DFT results

ωB97M-V without VV10//ωB97X-D3(BJ) run on gaseous Si(OH)(OtBu)3, name: tris(tert-butoxy)(hydroxy)silane (remark: not checked against measurements) finished: mean electronic polarisability at zero frequency = 27.3 Å^3
rev-vdW-DF2 run on the reaction AlCl2I* → AlCl2* + I* on Al-terminated γ-TiAl(110) (remark: this method missed its lab check; the saddle is mainly another motion than the bond's breaking) finished: activation energy from the adsorbed reactant = 0.10 eV, ETS relative to the gas-phase reactant = -2.02 eV
HSE06 ΔSCF on r2SCAN+rVV10 geometries run on hydroxylated monoclinic HfO₂ (-111) facet with 2.3 terminal OH and 2.3 μ-OH groups per nm², surface Hf atom (bonded to 6 O, and to N of the adsorbate; 1.5 Å below the adsorbate-free surface's top heavy atom) beside intact adsorbed HfCp(NMe2)3, adsorption density 0.76 nm⁻² (remark: its lab check passed, but had no case like this; its calibration, in a metal, may not carry over; less sure for a transition metal in a compound) finished: Hf 4f7/2 core-level binding energy (CLBE, from the surface's pre-adsorption vacuum level, aligned to one measured peak) = 21.46 eV
optB88-vdW//rev-vdW-DF2 run on SiH3CH3 adsorbed on Si-terminated ZrSi2(021) (axes c < a < b) (remark: the same calculation in rev-vdW-DF2 missed its lab check on binding energies) finished: harmonic-oscillator adsorption free energy at 10 Pa, 200 °C = 0.62 eV, harmonic-oscillator adsorption free energy at 10 Pa, 300 °C = 0.84 eV, harmonic-oscillator adsorption free energy at 10 Pa, 400 °C = 1.06 eV
LAK with a full core hole on r2SCAN geometries run on underdense amorphous InGaZnO₄ of density 5.53 g/cm³, O atom (neighbours Ga at 1.85 Å (which has 4 O), Ga at 1.88 Å (4 O), Ga at 1.93 Å (4 O)), no defects, quench #3, broadening = 1 eV, energy calibrated to expt. ZnO peak (remark: not checked against measurements; a learned potential made the glass) finished: maximum cross-section σ_max of the 1st of 2 O K-edge absorption peaks = 0.86 Mb, maximum cross-section σ_max of O K-edge absorption peak 2 of 2 = 1.07 Mb
PBEsol + Boltzmann transport run on Pt2Mo-type VNi2 (Immm) (remark: the same calculation in r2SCAN missed its lab check) finished: electron mean free path in the a direction at 295 K, as the ρλ product over the electron-phonon resistivity = 4.70 nm, electron mean free path λ along b at 295 K, from the ρλ product and the phonon-limited resistivity = 5.20 nm, electron mean free path in the c direction at 295 K, as the ρλ product over the electron-phonon resistivity = 4.76 nm, λe along a (current-weighted, T = 295 K) = 6.12 nm, b-axis electron mean free path at 295 K (current-weighted average) = 5.58 nm, current-weighted electron mean free path along the c axis at 295 K = 5.46 nm
DFT-PBEsol run on rock-salt TiN(001) / bcc Mo(110) junction, stacking from bottom to top, 5:7 coincidence cell, strain ≤ 2.6%, close-packed rows rotated by 9° from one crystal to the next (remark: the same calculation in r2SCAN missed its lab check; an idealized interface) finished: work of adhesion Wad of the TiN (lower)/Mo (upper) interface = 2.91 J m-2
RPBE run on Ru, gallium–vacancy pair (VRu–GaRu), lowest-energy structure on the migration pathway (remark: a rival form or path lies close; the same calculation in PBEsol missed its lab check) finished: relaxation volume = -2.8 Å^3
HSE06 on r2SCAN+rVV10 geometries run on MoS₂ (5 ML, layer sequence AbA CaC AbA CaC AbA), atomic planes listed from the bottom, A/B/C for anions and a/b/c for cations (remark: not checked against measurements) finished: theoretical Eg = 1.5 eV
harmonic transition-state theory on optB88-vdW//rev-vdW-DF2 run on the reaction H2* → 2 H* on Mo(110) precovered with 4.5 N(CH3)2 per nm², 1.12 nm² cell (remark: the same calculation in rev-vdW-DF2 missed its lab check on clean surfaces' barriers; the layer rearranges into a higher form than its reference, and a lower one may exist; no saddle, as the path falls straight to the products) finished: common logarithm of the rate constant of the back reaction in s⁻¹ per site, at 300 °C and unit coverages = 2.5, log10 of the reactive sticking probability at 300 °C, assuming no blocking by the layer = -1.4
scalar-relativistic LDA run on single gas-phase pair of neutral Kr and Au atoms, lowest state found, E(AB) − E(A) − E(B) (remark: not checked against measurements) finished: interaction energy at a separation of 0.8 Å = 621.9 eV, interaction energy at a separation of 0.9 Å = 381.4 eV, interaction energy at a separation of 1 Å = 236.4 eV, interaction energy at a separation of 1.1 Å = 148.7 eV, interaction energy at a separation of 1.2 Å = 94.95 eV, interaction energy at a separation of 1.3 Å = 61.20 eV
r2SCAN-D4//ωB97X-D3(BJ) run on the gas-phase dissociation MoF4Cl2 → MoF3Cl2 + F (remark: not checked against measurements) finished: ΔE_diss(0 K) = 3.69 eV
DFT (LDA) run on wurtzite AlN with La on 8.33% of the cation sites, (0001) film at +1% biaxial strain, one quasi-random Al44La4N48 cell, single domain (remark: the same calculation in r2SCAN+rVV10 missed its lab check) finished: d33,f along the film normal = 6.25 pm/V
optB88-vdW//rev-vdW-DF2 run on fragmentation of cyclo[C(CH₂CH₃)(SiH)CHCHCHCH] into ethylcyclopentadienyl and SiH (all species adsorbed) on the (011) plane of IrSi (Si termination, axes ordered b < a < c) (remark: not checked against measurements) finished: reaction energy for separately adsorbed reactants and products = 0.13 eV
r2SCAN + Boltzmann transport with electron-phonon scattering run on C11b WSi₂ (remark: this method missed its lab check on Hall coefficients for a constant mean free path) finished: initial slope dρ_H/dB of the ordinary Hall resistivity for B ∥ a at 295 K (negative if electron-like) = -4.85 ×10⁻¹⁰ m³/C, low-field ordinary RH (295 K, H ∥ c) = 40.6 ×10⁻¹⁰ m³/C, 295 K ordinary Hall coeff. (low field, avg. over directions, − for electrons, + for holes) = 10.3 ×10⁻¹⁰ m³/C, phonon-limited μH at 295 K (from directional averages) = 95 cm² V⁻¹ s⁻¹
a mean-field microkinetic model on rev-vdW-DF2 (worse than guessing on published processes) run on thermal ALD of Ir on Ir(211) from Ir(MeCp)(chd), then H2, doses: 10 Pa for 2 s then 100 Pa for 10 s, with 5 s purges, chd: 1,3-cyclohexadiene (remark: this model missed its lab check; every site acts as a step edge in the model; the precursor already loosens a ligand as it lands; the model has no sink for the precursor's carbon, so any that stays limits growth; by-products leave only because the model's crowding weakens their binding; self-limited growth, with solid C favoured; growth that counts as self-limited may still rise with the dose) finished: net GPC (Ir, 200 °C) = 1.5 atoms/nm², net GPC (Ir, 300 °C) = 1.5 atoms/nm²
B3LYP-D4/C-PCM with no outer waters run on [VO(HO₂)(O₂)(H₂O)] dissolved in water, roughly pentagonal pyramidal, singlet, ligand bound by 3 O and 1 OH, protonated at coordinated O; ligand, in any protonation state: peroxide finished: largest harmonic vibrational wave number ν̃ = 3792 1/cm
r2SCAN+rVV10//rev-vdW-DF2 run on CH₂C(CH₂)NC on Ni/Si-terminated NiSi(111) (remark: the same calculation in rev-vdW-DF2 missed its lab check) finished: E_form (ref. CH₄(g), NH₃(g), H₂(g)) = 5.12 eV
ωB97M-V//ωB97X-D3(BJ) run on gas-phase dissociative electron attachment e⁻ + RuCp(allyl)(CO) → RuCp(CO) + allyl⁻ (remark: not checked against measurements) finished: thermodynamic energy threshold E_thr at 0 K = 3.08 eV
r2SCAN+rVV10 run on Lu-substituted wurtzite Al₀.₆₇Sc₀.₃₃N (2.08% cation-site substitution), zero external stress, single Al₃₁Sc₁₆LuN₄₈ SQS cell, concerted ferroelectric switching via layered hexagonal geometry finished: mean anion–cation relative displacement = 1.043 Å, average effective charge carried by an anion during switching = -3.02 e
r2SCAN on r2SCAN+rVV10 geometries run on bare β-Si3N4(10-10), C atom (in CH3Al; bonded to 3 H and Al) of reacted AlMe2Cl (split into CH3Al (on N), CH3 (on Si) and Cl (on Si)), coverage 0.76 per nm² (remark: other products may be lower) finished: Bader atomic charge q(C) in the electronic ground state = -0.81 e, Bader charge of C with the core hole (hole charge included) = -1.39 e, ΔN_Bader of the adsorbate (core-hole state minus ground state, overestimates charge transfer) = 0.17
DFT-r2SCAN run on silicon at the coincidence-lattice interface of ruthenium (0001) with the titanium-terminated (111) face of TiN, substituting on the most compressed Ru site, one solute atom per 1.01 nm², matched at 16:13 surface cells, rotated by 13.9°, TiN strained by 0.3% and 0.3% (remark: not checked against measurements; an idealized interface, with no sites tried inside the TiN) finished: segregation energy from substitutional solution in bulk ruthenium (negative when the solute is bound) = -0.20 eV
r2SCAN+rVV10 run on single Zn atom on free-standing graphene with a divacancy, 4 rim atoms replaced by N and O in turn (remark: not checked against measurements; a trap on the path costs more to leave; leaving the opening costs more; this method shows no barrier at that structure) finished: out-of-plane migration barrier through the layer from the landing site = -0.02 eV
RPBE//r2SCAN+rVV10 run on α-cristobalite SiO2(101) with 4.9 single silanols per nm², etch step (*O)SiF3 + SF4(g) → *OSF3 + SiF4(g) (SF4 breaking the last Si-O back bond; once the site has reacted with 2 HF), 1.63 nm² cell (remark: not checked against measurements; a better way to the gas may need less) finished: desorption energy E_des of the volatile product = -0.25 eV